Simulation summary

- ordered W0.4Mo0.6Se2 (space group #8), two-dimensional (2D) nanosheet, 1 layer: r²SCAN+D3(BJ) conduction band minimum below the vacuum level 3.87 eV
- (100)-oriented ThAsS surface (space group #129), 7.9 Å film: HSE06 conduction band minimum below the vacuum level 3.87 eV
- (11-20)-oriented SrZn2F6 surface (space group #162), 10.6 Å film: BEEF-vdW conduction band minimum below the vacuum level 3.69 eV
- (11-20)-oriented Sr2ScBiO6 surface (space group #148), 8.7 Å film: HSE06 conduction band minimum below the vacuum level 4.09 eV
- (010)-oriented BaAu2SnS4 surface (space group #23), 7.7 Å film: MS0 conduction band minimum below the vacuum level 3.97 eV
- Pb4SSe2Te (space group R3m), (11-20) surface, 6.5 Å film: HSE03 conduction band minimum below the vacuum level 3.83 eV
- (010)-oriented TlCdSb surface (space group #62), 9.9 Å film: PBEsol conduction band minimum below the vacuum level 3.86 eV
- HfSeHBr, two-dimensional (2D) nanosheet: WC (remark: doubtful) conduction band minimum below the vacuum level 4.08 eV
- aluminum antimonide (AlSb) (space group #136), (100) surface, 11.2 Å film: PBEsol conduction band minimum below the vacuum level 4.68 eV; vs measured: AlSb (zincblende, F-43m): electron affinity = 3.65 eV
- (010)-oriented RbNa2AuO2 surface (space group #58), 10.1 Å film: HISS+SOC conduction band minimum below the vacuum level 0.72 eV
- Al2Se3 (space group P3m1), sheet, 2 layers: rVV10 (remark: doubtful: the smearing may have much effect on the result) conduction band minimum below the vacuum level 6.48 eV
- hexagonal boron nitride, two-dimensional (2D) nanosheet, 3 layers: LDA conduction band minimum below the vacuum level 1.95 eV; vs measured: BN (cubic, F-43m): electron affinity = -0.3 eV